With optB88-vdW, we obtain for a bcc indium(110) slab (8.1 Å film) a calculated band gap of 0.00 eV. Measurements on bulk In (phase not stated) find a band gap of 0 eV (a metal, no gap).
With PET-OMAD-S (machine-learned potential), we obtain for InBNSb (P3m1) (remark: without LO-TO splitting) a highest zone-center phonon frequency of 844 cm⁻¹.
With PBE, we obtain for Co$_2$Ti$_2$SbAs (P-4m2) (remark: doubtful) a static dielectric constant of 31.6.
Calculations on a V$_{O}^{0}$ center in NbLi$_2$SbO$_6$ (R-3) (40-atom cell, from the pure elements) with vdW-DF2 (remark: doubtful: it includes the strain energy of another functional's geometry) yield a formation energy of 1.83 eV.
Calculations on Si$_2$Se$_3$S (Cm) with RPBE+D3 yield a calculated band gap of 1.80 eV.
With PET-OMAD-S+D3(BJ) (machine-learned potential), we obtain for BiSbBr6 (R3) a volume of 31.4 Å³ per atom.
Calculations on a B1 lead(II) selenide(001) slab (15.5 Å film) with optB88-vdW yield a calculated band gap of 0.80 eV. In experiments on bulk PbSe (NaCl type, Fm-3m), the band gap is 0.26 eV (at L).
With PBE, we obtain for the (110) surface of TiSnS4 (Imma) (10.2 Å film) a mean distance to the nearest neighbour of 2.396 Å, a distance between the film's outermost nuclei of 8.438 Å and a shortest distance between two atoms of 2.290 Å.
With PET-OMAD-S (machine-learned potential), we obtain for ZnTl$_2$I$_2$Cl$_2$ (P2$_1$) a volume of 32.9 Å³ per atom.
Calculations on WVTiN$_3$ (Amm2) with PET-MAD-S 1.6 (machine-learned potential) yield a shear modulus (Hill average) of 234.4 GPa and a Young's modulus (Hill average) of 560.2 GPa.
Calculations on a V$_{N}^{0}$ center in MoN (molybdenum mononitride) (P6$_3$/mmc) (32-atom cell) with r2SCAN yield a density of states within about 0.4 eV of the Fermi level of 0.400 states/eV per atom.
With PBE, we obtain for a rock-salt niobium monocarbide(001) slab (9.0 Å film) a surface energy of 1.41 J/m². When NbC (Fm-3m) is measured, the mean surface energy is 2.35 J/m².
With revPBE, we obtain for a TiZrN$_2$(100) slab (Pmmn) (9.3 Å film) (remark: doubtful: it includes the strain energy of another functional's geometry) a surface energy of 2.38 J/m².
Calculations on an AgScS$_2$(11-20) slab (R3m) (7.4 Å film) with PBE (remark: doubtful: it includes the strain energy of another functional's geometry) yield a surface energy of 0.46 J/m².
With PBEsol, we obtain for an AlIn$_4$Sb$_5$(11-20) slab (R3m) (4.6 Å film) a mean distance to the nearest neighbour of 2.739 Å, a distance between the film's outermost nuclei of 3.008 Å and a shortest distance between two atoms of 2.628 Å.
Calculations on the (11-20) surface of In3NP2 (P3m1) (3.9 Å film) with r2SCAN+D4 yield a calculated smallest direct gap of 1.978 eV.
Calculations on TiZrSi$_2$ (Pmn2$_1$) with PBEsol yield a volume of 15.9 Å³ per atom.
With LDA, we obtain for Sn substituting for Al (next to 4 N) in Ga4Al2N5P (P3m1) (1 in 8) a density of states within about 0.4 eV of the Fermi level of 0.092 states/eV per atom.
Calculations on a HgCdSeTe(11-20) slab (P3m1) (6.8 Å film) with LDA yield an ionization potential of 5.72 eV.
Calculations on the (110) surface of La2Co3 (Cmce) (6.4 Å film) with PBEsol yield a work function of 3.10 eV.
Calculations on an Al$_3$InSc$_2$N$_6$(10-10) slab (P31m) (4.9 Å film) with PBEsol yield an electron affinity of 2.75 eV.
Calculations on Hf2CN (P4/mmm) with r2SCAN+rVV10 yield a density of states within about 0.4 eV of the Fermi level of 0.210 states/eV per atom.
Calculations on L11 CuNi with EAM (force field) yield a volume of 11.4 Å³ per atom.
Calculations on a Ge$_{As}$ center (site 2 of 3) in AlInPAs (Pm) (1 in 6) with PBEsol (remark: doubtful) yield a net spin moment of the cell of 0.408 μB and a largest spin moment on one atom of 0.064 μB.